Zr-Ir-Zn compound ZrIrZn in Cmcm, No. 63 by r²SCAN => λ at the reflectance dip 440 nm, R at the reflectance dip 41 %
Ti-Nb-Zn compound Ti3NbZn2 in Cmmm, No. 65 by r²SCAN => formation energy -0.13 eV/atom